DFT results

gaseous ZrCl2(NMe2), name: dichloro(dimethylamido)zirconium by B2GP-PLYP-D3(BJ)//ωB97X-D3(BJ) (remark: not checked against measurements) => first vertical ionization energy 6.84 eV, first adiabatic ionization energy 6.74 eV, E(neutral) − E(anion) with both at the neutral equilibrium geometry 0.73 eV, adiabatic electron affinity 0.79 eV, anion vertical detachment energy 0.83 eV
α-cristobalite SiO$_2$(101) with single silanols (one OH per surface Si) at 4.9 per nm², reaction O-HfBr3* + NH3 → O-HfBr2(NH2)* + HBr (co-reactant's ligand exchange; following O-H* + HfBr4 → O-HfBr3* + HBr; the grafted Hf is bonded to one O and one OH of the surface), 1.63 nm² cell by r2SCAN+rVV10 => R(Hf-N) in the transition-state geometry, new bond 2.11 angstrom, R(H-O) in the transition-state geometry, new bond 1.09 angstrom, R(H-Br) in the transition-state geometry, new bond 1.53 angstrom, TS bond length of the N–H bond that is cleaved 1.48 angstrom, TS bond length of the O–H bond that is cleaved 1.52 angstrom, TS bond length of the Hf–Br bond that is cleaved 4.23 angstrom
AlCl3 adsorbed on bare Pd(111), coverage 0.95 per nm², intact by r2SCAN+rVV10 => shortest bond length between an Cl atom of the adsorbate and an Pd atom of the surface 2.62 angstrom, shortest bond length between an Al atom of the adsorbate and an Pd atom of the surface 2.53 angstrom, largest Δr(Al–Cl) upon adsorption 0.109 angstrom
penetration of atomic hydrogen into the scandium-terminated (010) surface of ScSi, axes c < a < b, 1.7 H atoms/nm², from its most stable site up to 2.15 Å deep to that 2.15 to 4.3 Å deep, no tunneling by rev-vdW-DF2 + harmonic transition-state theory (remark: not checked against measurements; run without spin, though it may be magnetic) => log₁₀ rate constant (s⁻¹) at 200 °C 10.1, log₁₀ rate constant (s⁻¹) at 300 °C 10.6, log₁₀ rate constant (s⁻¹) at 400 °C 11.0
C2* → 2 C* on the Si-terminated Mo$_3$Si(110) surface by rev-vdW-DF2 => C–C distance at the transition state (breaking bond) 2.10 angstrom, rigid-slab imaginary frequency at the first-order saddle point, given as a positive number 296 cm^-1, q$_{ads}$(TS), net Bader charge -2.58 e, zero-point vibrational energy correction to the forward reaction barrier -0.08 eV
clean α-Al$_2$O$_3$(0001), F atom (bonded to C; one of 2 alike) of intact adsorbed CHF3, coverage 0.73 per nm² by r2SCAN on r2SCAN+rVV10 geometries => Q$_{Bader}$ of F (ground state) -0.67 e, final-state Bader charge of F, including the core-hole charge 0.08 e, Bader electrons gained by the adsorbate upon core-hole creation (overestimates the charge transfer) 0.09
Cl⁻ production by DEA to gas-phase SnClBr$_3$ with SnBr$_3$ as the neutral fragment by CCSD(T)//ωB97X-D3(BJ) (remark: not checked against measurements) => E$_{th}$ (thermochemical, 0 K) -0.02 eV
diamond cubic Si, $\mathrm{Hf_{i}}$, charge +2, spin 1, about C3v symmetry, nucleus: Si with 4 Si at 2.33 to 2.44 Å and 1 Hf at 2.56 Å, 2.56 Å from the atom with the most spin by hybrid DFT (HSE06) (remark: the ground state is unsure; the isotropic part lacks core polarization) => smallest-magnitude principal value of the ²⁹Si hyperfine tensor 3.68 MHz, ²⁹Si hyperfine parameter A$_2$ (principal values ordered by magnitude) 3.68 MHz, largest-magnitude principal value of the ²⁹Si hyperfine tensor 6.86 MHz
Cu$_3$Al in Pmmn, no. 59, Cu–Al vacancy pair, with the a axis shorter than b by DFT (r2SCAN) (remark: this method missed its lab check on diffusion in compounds; its lowest form is 2 × Cu vacancy plus Cu on Al's site) => effective defect formation energy in the stoichiometric compound at 300 °C 2.31 eV
amorphous HfO$_2$ surface with an OH density of 6.7 nm⁻², (cyclopentadienyl)tris(dimethylamido)hafnium adsorbed on a full inhibitor layer of butyl(dimethylamino)dimethylsilane (bound by SiMe2(nBu)(NMe2) + H* → SiC6H15* + C2H7N; 2.5 per nm²), less one molecule per cell,, 1.19 nm² cell by optB88-vdW//r2SCAN+rVV10 (remark: not checked against measurements; one patch of a glass that a learned potential made) => molecular adsorption energy (negative if bound) -1.24 eV
CNH$_2$(ads) on Ru(10$\bar{1}$5) by rev-vdW-DF2 (remark: this method missed its lab check) => formation energy E$_f$ with respect to gaseous CH$_4$, NH$_3$ and H$_2$ 0.35 eV
bixbyite In$_2$O$_3$, $\mathrm{Mo_{In}}$, on the In site with 6 O neighbours at a mean 2.19 Å, net spin 0 μB at charge +3 and 1 μB at charge +2 by DD-r2SCAN (remark: such values missed their lab check) => E$_{em}$ for electron capture at q = +3 (vertical, if radiative) 0.64 eV, vertical photoionization energy for electron emission from charge state +2 2.52 eV